Simulation summary

HSE06 run on hydrogen interstitial (H_i) in amorphous In-Y oxide with In:Y = 5:1, 12 potential electron traps sampled, Fermi level at the conduction band bottom (remark: a learned potential made the glass; not checked against measurements) finished: fraction of sites with stable charge state +1 = 100 %